Crystal & Symmetry & System & Theory & Remark & Mean electron effective mass [electron masses] & experimental value \\
\hline
antiperovskite AuK3O & - & - & WC & - & 0.35 & - \\
2H-SnS2 & P-3m1 & -3% biaxial strain parallel to (0001), zero out-of-plane strain & r2SCAN+D3(BJ) & - & 0.40 & - \\
zinc-blende BP & - & strained +1.12% in shear between [110] and [001] & DFT (PBEsol) & doubtful & 0.31 & unstrained BP (zincblende, F-43m): electron mass 0.67 m_e (300 K) \\
zinc-blende GaP & F-43m & keeping the AlP lattice & PW91 & doubtful & 0.31 & unstrained GaP (zincblende, F-43m): electron mass 0.35 m_e (X minimum) \\
trigonal Mg2CaSb2 & P-3m1 & under 1 GPa pressure & DFT (PBEsol) & - & 0.29 & - \\
ScInN2 & P4/mmm & at 12 GPa & DFT (LDA) & doubtful & 0.27 & - \\
β-PbF2 & - & - & GLLB-SC & - & 0.74 & - \\
sphalerite-type CdTe & - & - & LAK & - & 0.09 & electron mass 0.0963 m_e \\
GaAl2P3 & I-4m2 & - & DFT (LDA) & doubtful & 0.33 & - \\
rhombohedral BaTiO3 & R3m & +3% uniaxial strain along [0001], other dimensions held & DFT (PBE) & - & 1.29 & unstrained BaTiO3 (phase not stated): electron mass 10 m_e (smallest effective mass, slightly oxygen-deficient) \\
tetragonal Ga2ScYN4 & P4mm & keeping the YScIn2N4 lattice & DFT (r2SCAN) & - & 0.14 & - \\
cubic Li2O & Fm-3m & under 2.5 GPa pressure & GLLB-SC & - & 0.58 & - \\